trigonal tellurium (#152) (biaxial ε∥ = +1.5%, (0001) plane) was studied in PBE+D3(BJ), where its strain component in the direction normal to (0001) equals -1.171 %.